DFT results

Ge₃Pb₃C₄ in R3m, No. 160 by SevenNet-l3i5 (machine-learned potential) (remark: doubtful: it relaxed to a cell whose proportions differ from the given one's by over 8%) -> formation energy 1.13 eV per atom
BaW₂O₄ in I4₁/amd, No. 141 by SCAN+rVV10 (remark: doubtful: it includes the strain energy of another functional's geometry) -> formation energy -1.63 eV per atom
ZrIrSi in P-62m by PET-OMat-S (machine-learned potential) -> formation energy -1.08 eV per atom
CaRhCl₆ in R-3, No. 148 by r²SCAN -> formation energy -1.36 eV per atom